Calculated properties

Task: estimate the harmonic transition-state theory on r²SCAN+rVV10//rev-vdW-DF2 result for the reaction NH3* → NH2* + H* on Ru(10-15) precovered with 1.8 PhEt per nm² (1.69 nm² cell, PhEt: ethylbenzene) (remark: the same calculation in rev-vdW-DF2 missed its lab check on clean surfaces' barriers; any barrier to entering the layer is left out).
Answer: decadic logarithm of the reactive sticking coefficient at 300 °C in the absence of blocking by the layer -1.4

Q: What does r²SCAN+rVV10 give for the band of the O-H stretch of OH bonded to Si (one mode per cell) at the reacting site after the step Hf-O-H* + TiCl4 → Hf-O-TiCl3* + HCl (earlier: HfCl4 binds at O-H and loses Cl as HCl, then H2O replaces the grafted group's Cl with OH, releasing HCl (three times)) on (101)-oriented alpha-cristobalite SiO2 with 4.9 Q3 Si-OH surface sites per nm² (1.6 nm² per periodic cell) (remark: the product may have lower forms)?
A: The average length of the bonds undergoing the stretching vibration is 0.962 Å and the longitudinal Cartesian force constant between the bonded atoms is 50.0 eV/Å².

Q: What does HSE06 give for Hg on Ga's site in zinc-blende GaAs (space group F-43m) (in its lowest form at each charge)?
A: The isotropic elastic dipole in charge state -1 with the Fermi level at the VBM (positive for lattice expansion) is 4.3 eV.

Q: What does r²SCAN with semicore states give for an In atom (bonded to 5 O at 2.09 to 2.21 Å) in non-crystalline In-Ga oxide of metal composition In:Ga = 2:1 (non-defective cell, melt-quench realization 3) (remark: such values missed their lab check, which had only other elements; a learned potential made the glass)?
A: The indium-115 quadrupolar coupling C_Q is 231 MHz.

Task: estimate the HSE06 on r²SCAN geometries result for a Ga atom (bonded to 4 O; 3.75 Å from the defect) at an O vacancy holding one H (charge -1; as H on metal; the missing O was bonded to 2 Ga and 1 Zn; nearest metals Zn at 1.7 Å, Ga at 1.7 Å, Ga at 2.1 Å, Zn at 3.4 Å and Ga at 3.5 Å) in non-crystalline Ga-Zn oxide of metal composition Ga:Zn = 1:1 (remark: such values missed their lab check; a learned potential made the glass; metals trap two of the electrons; the sign means little, as η is near 1).
Answer: C_Q (e²qQ/h) of ⁷¹Ga 21.7 MHz

Q: What does CCSD(T)//ωB97X-D3(BJ) give for the gas-phase dissociative electron attachment e⁻ + BCl2(NEt2) → BCl2 + NEt2⁻ (remark: not checked against measurements)?
A: The 0 K thermochemical limit for the reaction is 4.68 eV.

Q: What does r2SCAN give for the Σ3 (22-1)/(001)[1-10] asymmetric tilt grain boundary in fcc Cu (stretched perpendicular to the GB plane at 0 K, in-plane lattice parameters fixed, bicrystal of 42 sites, 2.5 Å minimum width, GBs 13 Å apart, energy cutoff of 450 eV, strain measured from the undoped bicrystal length, tension taken as positive)?
A: The normal component of stress at 0% extension is -0.6 GPa, the normal component of stress at 3% extension is 3.6 GPa, the normal component of stress at 6% extension is 8.4 GPa, the normal component of stress at 9% extension is 12.5 GPa, the normal component of stress at 12% extension is 15.9 GPa and the normal component of stress at 15% extension is 18.8 GPa.

Q: What does r²SCAN+rVV10 on rescaled rev-vdW-DF2 geometries give for substitutional Hf on one Si site 5.3 Å below the Si-terminated ZrSi2(021) surface (axes c < a < b) (remark: the same calculation in rev-vdW-DF2 missed its lab check on pure metals)?
A: The formation energy of substitutional Hf on the Si site (referenced to the elemental solids) is 2.33 eV.

Task: estimate the transition-state theory on r²SCAN+rVV10 result for the reaction Se-Se + H2O → Se-OH + H-Se of one molecule with one Se-Se bond in amorphous As2Se3 (at one 2.46 Å bond picked for a low transition state, with the attacked Se bonded to 1 As and 1 Se, and the leaving Se to 1 As and 1 Se at an angle of 80° to the bond) (remark: not checked against measurements; a learned potential made the glass; may be several orders of magnitude too high; no tunnelling or back reaction).
Answer: log10 of the rate constant in s⁻¹ from the pre-reaction complex at 25 °C -9.6 and decadic logarithm of the rate in s⁻¹, normalised per bond, with the dissolved molecules in equilibrium with 1 bar of gas at 25 °C -13.5

Task: estimate the r²SCAN+rVV10 result for Pca2₁ Hf0.5Zr0.5O2 with 6.25% Gd on cation sites, compensated by vacancies on 1.56% of O sites (epitaxially strained to the (001) plane of the polar phase at +2% biaxial strain, in its own lowest-energy orientation, single Hf15Zr15Gd2O63 SQS).
Answer: V per cation 34.66 Å3 and mean in-plane stress (tensile positive) 5.7 GPa

Task: estimate the HSE06 on r²SCAN geometries result for an O atom (bonded to 1 In, 1 Ga and 1 Zn; to 1 In, 1 Ga and 2 Zn without the defect; 3.16 Å from the defect) at interstitial H (charge -1; as H on metal; nearest metals Ga at 1.7 Å, In at 1.9 Å, In at 2.3 Å, Zn at 3.2 Å and Ga at 3.5 Å) in amorphous mixed oxide of indium, gallium and zinc in the atomic proportions 3:1:2 (remark: such values missed their lab check; a learned potential made the glass; usually not the lowest form at this charge; the sign means little, as η is near 1).
Answer: ¹⁷O quadrupolar coupling constant C_Q 4.68 MHz

Q: What does optB88-vdW on rev-vdW-DF2 geometries give for an ordered monolayer of the thiol C11H24OS (R-SH → RS* + ½ H2, R = 11-hydroxyundecyl) on clean Al(111) (molecular coverage 4.15 nm⁻², 2 per periodic cell) (remark: this kind of calculation missed its lab check; such changes were mostly too negative; noisy by about 0.05 eV; a thicker slab binds a little more weakly)?
A: The ΔΦ is -0.92 eV.

Task: estimate the r²SCAN+rVV10 result for a wurtzite Al0.67Sc0.33N(0001) capacitor with short-circuited Mo(110) electrodes (8 cation planes thick, ordered alloy with zigzag chains of the rarer cation, bcc Mo strained to fit the film, single domain, with Y in place of all the outermost cations at its top interface, polarized away from the top interface) (remark: not checked against measurements; carriers spilled into the film in r2SCAN+rVV10, so barriers and fields reflect a pinned band edge, not the interface).
Answer: E_⊥ in the film (normal to the film plane, negative if opposing P) 11.4 MV/cm

Task: estimate the PBEsol ΔSCF on HSE06 geometries result for an O atom (bonded to 1 Ga at 1.85 Å and 2 Hf at 2.00 to 2.15 Å; 0.4 Å into the amorphous HfO2 from the interface) in a stack of non-crystalline HfO2 layer over a non-crystalline In3GaZn2O8 underlayer (remark: atoms' shifts narrowly missed their lab check; one small model of the interface).
Answer: core-level shift (CLS) of O 1s from its mean binding energy at interior sites of the amorphous HfO2 0.61 eV, O 1s binding-energy shift in the initial-state approximation, referenced to the mean line inside the amorphous HfO2 layer 0.47 eV and O 1s binding-energy shift due to final-state effects (reference: average line inside the amorphous HfO2 film) 0.14 eV

Task: estimate the r²SCAN+rVV10 result for cation–anion codoped Pca2₁ HfO2 (Sc on 6.25% of cation sites, H on 3.12% of anion sites) (zero stress, single Hf30Sc2O62H2 SQS, homogeneous polarization switching via Pbcm, O ions crossing the cation planes).
Answer: transition-state volume per cation 32.31 Å3 and calculated E_g (at the transition state) 4.84 eV

Task: estimate the r2SCAN result for the Va_S–H_i complex in zinc-blende ZnS (space group F-43m) (charge -1, C2v symmetry, atom: the defect's H, with 2 Zn as neighbours) (remark: the cell may be too small).
Answer: ω_E (stiffest axis, all other atoms clamped) 1508 cm-1, ν̃_E (intermediate-stiffness axis, all other atoms fixed) 660 cm-1 and lowest principal Einstein frequency of the atom with the rest of the lattice held fixed 591 cm-1

Task: estimate the harmonic transition-state theory on optB88-vdW//rev-vdW-DF2 result for the reaction SiO* → O* + Si* on Si-terminated Mo3Si(110) precovered with 17.7 Si per nm² (slab cell with a surface area of 1.35 nm²) (remark: the same calculation in rev-vdW-DF2 missed its lab check on clean surfaces' barriers; the surface itself rearranges; the barrier may be too high, as the path starts above the reactants' lowest state; the search may have missed a lower arrangement of the layer).
Answer: decadic logarithm of the forward rate coefficient in s⁻¹ at 200 °C 2.8, decadic logarithm of the forward rate coefficient in s⁻¹ at 300 °C 4.6, decadic logarithm of the forward rate coefficient in s⁻¹ at 400 °C 5.8 and log10 k_b (s⁻¹ per site, unit coverages) at 300 °C 3.0

Task: estimate the r²SCAN-D4//ωB97X-D3(BJ) result for Ga(C2H5)3 + CF3 → Ga(CH3CH)(C2H5)2 + CHF3 (abstraction, gas phase) (remark: the same calculation in ωB97M-V missed its lab check on activation energies).
Answer: enthalpy of the doublet transition state relative to the separated reactants at 298 K 1.2 kJ mol⁻¹

Task: estimate the r²SCAN molecular dynamics result for one impact of a neutral 35 eV Ar atom on bare m-HfO2(-111) surface (incidence along the normal, b = 1.69 Å to O at the top and b = 0.10 Å to Hf at depth 0.9 Å below the top, aimed 0.1 Å from the highest Hf atom, slab at 0 K, when the force on the projectile is greatest) (remark: the total energy wasn't well conserved; one trajectory, not a mean).
Answer: projectile's kinetic energy 2.29 eV

Q: What does r2SCAN give for an In atom (bonded to 6 O; to 5 O without the defect; 2.62 Å from the defect) at interstitial H (charge +1; as a hydroxyl; nearest metals In at 2.6 Å, In at 2.7 Å, In at 2.7 Å, In at 2.8 Å and In at 2.8 Å) in amorphous In-Zn oxide (In:Zn = 5:1) (remark: not checked against measurements; a learned potential made the glass; without the cell's charged background, about 0.2 eV higher per unit of positive charge; with the core hole its sign may differ)?
A: The initial-state ΔBE(In 1s) vs. the In mean in the defect-free film is 0.18 eV and the initial-state contribution to the In 1s binding energy shift, referenced to the same atom with no defect present is 0.16 eV.

Q: What does r²SCAN on HSE06 geometries give for the Sn_Ge–H_i complex in germanium-I (at the measured lattice, charge 0, spin 1/2, about C3v symmetry, nucleus: Ge with 4 Ge at 2.45 Å, 6.26 Å from the atom with the most spin, mean of 3 alike) (remark: this charge is never the stable one; sensitive to the k-mesh)?
A: The local spin population from Voronoi analysis is 0.013 electrons.

Q: What does ωB97M-V//ωB97X-D3(BJ) give for the gas-phase dissociation Mo(CO)5(thf)⁺ → Mo(CO)5 + THF⁺ (thf: tetrahydrofuran) (remark: not checked against measurements; far from the other functionals)?
A: The dissociation energy (T = 0 K) is 3.43 eV.

Q: What does HSE06 ΔSCF on r²SCAN+rVV10 geometries give for a Cl atom (in Cl3Hf; bonded to Hf, and to In of the surface) of reacted HfCl4 (split into Cl3Hf (on In and O) and Cl (on In)) on bixbyite (Ia-3) In2O3 with a hydroxylated (111) face carrying bridging OH at an areal density of 3.4 nm⁻² (0.56 nm⁻² coverage) (remark: not checked against measurements; other products may be lower)?
A: The Cl 2p3/2 binding energy shift relative to Cl bonded to Hf in gas-phase HfCl4 is -3.46 eV.

Task: estimate the r2SCAN result for an In atom (bonded to 4 O and 1 H; to 5 O without the defect; 2.09 Å from the defect) at an O vacancy holding one H (charge +1; as H on metal; the missing O was bonded to 2 In and 2 Zn; nearest metals Zn at 2.0 Å, In at 2.1 Å, In at 2.1 Å, Ga at 3.7 Å and Ga at 3.7 Å) in amorphous In-Ga-Zn oxide (In:Ga:Zn = 5:1:6) (remark: not checked against measurements; a learned potential made the glass; includes a lasting rearrangement of the glass; without the cell's charged background, about 0.2 eV higher per unit of positive charge; with the core hole its sign may differ).
Answer: initial-state ΔBE(In 1s) vs. the In mean in the defect-free film 0.46 eV and initial-state contribution to the In 1s binding energy shift, referenced to the same atom with no defect present 0.26 eV

Q: What does rev-vdW-DF2 give for the inward-diffusion transition state of S at the stepped Rh(211) surface (1.4 S atoms per nm², between the lowest-energy surface and subsurface (depth ≤ 2.15 Å) sites) (remark: rough, as the saddle is mainly a motion of other atoms; the saddle leads to a state with a displaced host atom)?
A: The wavenumber ν̃ of the lower of two localised S modes across the path in a static lattice is 252 cm-1 and the ν_⊥(S) (higher of two modes perpendicular to the path, fixed host) is 406 cm-1.

Q: What does LAK on r²SCAN geometries give for an O atom (bonded to 1 Ga and 2 Zn; 3.07 Å from the defect) at interstitial H (charge -1; as a hydroxyl; nearest metals Zn at 2.2 Å, Zn at 2.4 Å, Zn at 2.4 Å, Zn at 2.4 Å and Zn at 2.7 Å) in non-crystalline Ga-Zn oxide of metal composition Ga:Zn = 1:2 (remark: such values missed their lab check; a learned potential made the glass; metals trap two of the electrons, and in HSE06 such forms are almost never as stable as charge +1; includes a lasting rearrangement of the glass)?
A: The ¹⁷O quadrupolar coupling constant C_Q is 4.02 MHz.

Q: What does PBEsol on rescaled r²SCAN geometries give for an isolated [110] wire in vacuum, 0.48 nm in diameter, of osmium monosilicide (OsSi) (space group Pm-3m) (Os3Si3 per period, 6 atoms in total) (remark: this method missed its lab check on elements' work functions; partly reconstructed from the ideal cut; counted from a Fermi level inside its gap)?
A: The workfunction ϕ is 4.60 eV.

Q: What does rev-vdW-DF2//r²SCAN+rVV10 give for the etch step (*N)HfF3 + HF(g) + H2O(g) → *NH + HfF4(g) + H2O(g) (HF breaking the last Hf-N back bond, with H2O as the proton's relay; once the site has reacted with 2 HF; Hf in place of the reacting Si atom; the site also has a dative bond to *NH2) on β-Si3N4(0001) with 6.0 × 10¹⁴ NH2/cm² and 6.0 × 10¹⁴ NH/cm² (A_cell = 1.50 nm²) (remark: r2SCAN+rVV10 missed its lab check on barriers; a higher saddle may lie on the way)?
A: The E(TS) − E(adsorbed reactants) is 1.06 eV, the transition-state energy relative to the separated reactants is -0.39 eV, the activation energy of the reverse reaction starting from the adsorbed products is 1.53 eV and the overall reaction barrier, taken as the greatest climb from any state to a later one on the energy profile including desorption is 2.25 eV.

Q: What does r²SCAN-D4//ωB97X-D3(BJ) give for the gas-phase ligand exchange Ni(acac)2 + AlH(CH3)2 → NiH(acac) + Al(acac)(CH3)2 (acac: acetylacetonate) (remark: not checked against measurements; a ground state's spin is unsure)?
A: The enthalpy of the transition state at 298 K relative to the separated reactants for step 2 of 2 on the triplet pathway is -128.2 kJ mol⁻¹.

Task: estimate the PBEsol at r²SCAN's lattice result for the Ge_Zr–N_O complex in m-zirconium(IV) oxide (defect charge +4, O site with CN = 3, C1 point symmetry).
Answer: shortest N–O bond length at the defect 1.296 Å

Q: What does r²SCAN on r²SCAN+rVV10 geometries give for an F atom (bonded to Cl) of intact adsorbed ClF3 on hydroxylated wurtzite ZnO(0001) with a bridging OH density of 5.6 × 10¹⁴ cm⁻² (0.92 nm⁻² coverage) (remark: the slab has an unscreened polarization field; partly dissociated, with a bond stretched by over 18%; at best metastable, as a reacted form is lower; a bond of the surface opens; less sure, as electrons probably drifted into a level that the hole pulls down)?
A: The Bader charge of F with the core hole (hole charge included) is 0.08 e and the Bader electrons gained by the adsorbate upon core-hole creation (overestimates the charge transfer) is 0.51.

Task: estimate the r²SCAN+rVV10 result for a free-standing (011) film of 8 cation layers cut from polar orthorhombic (Pca21) Hf0.5Zr0.5O2 (polar axis c, Hf and Zr in alternate planes, 1×2 cell, with 3 × (OH⁻ added on the positive face and H⁺ added on the negative face) per 75 Å² cell) (remark: not checked against measurements; includes the effect of the field from its faces' net charge; it may have no barrier to the lower form; only metastable).
Answer: surface excess energy per unit area relative to the parent crystal and gaseous H2O at 0 K, averaged over both sides 1.176 J/m², relative energy (references: bulk monoclinic P21/c and free H2O, 0 K) 382.7 meV per cation and energy relative to the most stable structure found for this film 6 meV per cation